Task: estimate the HSE06 with spin–orbit coupling result for electron carriers in monoclinic ordered Sr$_{0.5}$Ca$_{0.5}$O$_{2}$ (C2).
Answer: Seebeck coefficient at 300 K and a carrier concentration of 1e+18 cm⁻³ -612 uV/K, Seebeck coefficient at 300 K and a carrier concentration of 1e+19 cm⁻³ -415 uV/K, Seebeck coefficient at 300 K and a carrier concentration of 1e+20 cm⁻³ -225 uV/K and Seebeck coefficient at 300 K and a carrier concentration of 1e+21 cm⁻³ -71 uV/K

Q: What does HSE06 with spin–orbit coupling give for electrons in Cu3ScS3 (R-3)?
A: The Seebeck coefficient at 300 K and a carrier concentration of 1e+18 cm⁻³ is -615 uV/K, the Seebeck coefficient at 300 K and a carrier concentration of 1e+19 cm⁻³ is -418 uV/K, the Seebeck coefficient at 300 K and a carrier concentration of 1e+20 cm⁻³ is -226 uV/K and the Seebeck coefficient at 300 K and a carrier concentration of 1e+21 cm⁻³ is -73 uV/K.

Task: estimate the r2SCAN with spin–orbit coupling result for p-type conduction in rhombohedral AlNb$_{3}$O$_{24}$P$_{6}$ (R3) (remark: The holes are so heavy that they may hop rather than move in bands, which the calculation assumes).
Answer: Seebeck coefficient at 300 K and a carrier concentration of 1e+18 cm⁻³ 725 uV/K, Seebeck coefficient at 300 K and a carrier concentration of 1e+19 cm⁻³ 527 uV/K, Seebeck coefficient at 300 K and a carrier concentration of 1e+20 cm⁻³ 332 uV/K and Seebeck coefficient at 300 K and a carrier concentration of 1e+21 cm⁻³ 156 uV/K

Task: estimate the HSE06 with spin–orbit coupling result for electron carriers in rhombohedral lanthanum oxide fluoride (R$\bar{3}$m).
Answer: Seebeck coefficient at 300 K and a carrier concentration of 1e+18 cm⁻³ -654 uV/K, Seebeck coefficient at 300 K and a carrier concentration of 1e+19 cm⁻³ -456 uV/K, Seebeck coefficient at 300 K and a carrier concentration of 1e+20 cm⁻³ -258 uV/K and Seebeck coefficient at 300 K and a carrier concentration of 1e+21 cm⁻³ -73 uV/K

Q: What does HSE06 with spin–orbit coupling give for electron carriers in tetragonal LiNaS (P4/nmm)?
A: The Seebeck coefficient at 300 K and a carrier concentration of 1e+18 cm⁻³ is -348 uV/K, the Seebeck coefficient at 300 K and a carrier concentration of 1e+19 cm⁻³ is -164 uV/K and the Seebeck coefficient at 300 K and a carrier concentration of 1e+20 cm⁻³ is -46 uV/K.

Task: estimate the r2SCAN with spin–orbit coupling result for p-type conduction in kesterite CZGeS (I$\bar{4}$) (remark: The undoped crystal's own electrons and holes change the coefficient by 10 μV/K or more up to 10¹⁸ per cm³ at 900 K, and the second set's often at heavier doping and lower temperature too. Those values hang on the gap, and on giving electrons and holes the same relaxation time. r2SCAN usually makes a gap too narrow. HSE06 gives these bands a gap of 1.91 eV).
Answer: Seebeck coefficient at 300 K and a carrier concentration of 1e+18 cm⁻³ 558 uV/K, Seebeck coefficient at 300 K and a carrier concentration of 1e+19 cm⁻³ 365 uV/K, Seebeck coefficient at 300 K and a carrier concentration of 1e+20 cm⁻³ 200 uV/K and Seebeck coefficient at 300 K and a carrier concentration of 1e+21 cm⁻³ 81 uV/K

Task: estimate the HSE06 with spin–orbit coupling result for holes in AgSnAsTe3 (P21/m).
Answer: Seebeck coefficient at 300 K and a carrier concentration of 1e+18 cm⁻³ 525 uV/K, Seebeck coefficient at 300 K and a carrier concentration of 1e+19 cm⁻³ 331 uV/K, Seebeck coefficient at 300 K and a carrier concentration of 1e+20 cm⁻³ 162 uV/K and Seebeck coefficient at 300 K and a carrier concentration of 1e+21 cm⁻³ 23 uV/K

Task: estimate the HSE06 with spin–orbit coupling result for electrons in Ba2TaN3 (C2/c).
Answer: Seebeck coefficient at 300 K and a carrier concentration of 1e+18 cm⁻³ -516 uV/K, Seebeck coefficient at 300 K and a carrier concentration of 1e+19 cm⁻³ -319 uV/K, Seebeck coefficient at 300 K and a carrier concentration of 1e+20 cm⁻³ -138 uV/K and Seebeck coefficient at 300 K and a carrier concentration of 1e+21 cm⁻³ -40 uV/K

Task: estimate the HSE06 with spin–orbit coupling result for holes in Ba4AgSb3O12 (Im-3m).
Answer: Seebeck coefficient at 300 K and a carrier concentration of 1e+18 cm⁻³ 577 uV/K, Seebeck coefficient at 300 K and a carrier concentration of 1e+19 cm⁻³ 380 uV/K, Seebeck coefficient at 300 K and a carrier concentration of 1e+20 cm⁻³ 192 uV/K and Seebeck coefficient at 300 K and a carrier concentration of 1e+21 cm⁻³ 65 uV/K

Q: What does r2SCAN with spin–orbit coupling give for p-type conduction in rhombohedral MgN$_{2}$Zr (R$\bar{3}$m)?
A: The Seebeck coefficient at 300 K and a carrier concentration of 1e+18 cm⁻³ is 636 uV/K, the Seebeck coefficient at 300 K and a carrier concentration of 1e+19 cm⁻³ is 439 uV/K, the Seebeck coefficient at 300 K and a carrier concentration of 1e+20 cm⁻³ is 247 uV/K and the Seebeck coefficient at 300 K and a carrier concentration of 1e+21 cm⁻³ is 82 uV/K.

Q: What does HSE06 with spin–orbit coupling give for holes in SrGa2P2 (R-3m)?
A: The Seebeck coefficient at 300 K and a carrier concentration of 1e+18 cm⁻³ is 290 uV/K, the Seebeck coefficient at 300 K and a carrier concentration of 1e+19 cm⁻³ is 121 uV/K and the Seebeck coefficient at 300 K and a carrier concentration of 1e+20 cm⁻³ is 35 uV/K.

Task: estimate the r2SCAN with spin–orbit coupling result for electron carriers in monoclinic AsNSr$_{2}$Zn (P2$_{1}$/m) (remark: The undoped crystal's own electrons and holes change the coefficient by 10 μV/K or more up to 10¹⁸ per cm³ at 900 K, and the second set's often at heavier doping and lower temperature too. Those values hang on the gap, and on giving electrons and holes the same relaxation time. r2SCAN usually makes a gap too narrow. HSE06 gives these bands a gap of 1.50 eV).
Answer: Seebeck coefficient at 300 K and a carrier concentration of 1e+18 cm⁻³ -593 uV/K, Seebeck coefficient at 300 K and a carrier concentration of 1e+19 cm⁻³ -396 uV/K, Seebeck coefficient at 300 K and a carrier concentration of 1e+20 cm⁻³ -205 uV/K and Seebeck coefficient at 300 K and a carrier concentration of 1e+21 cm⁻³ -58 uV/K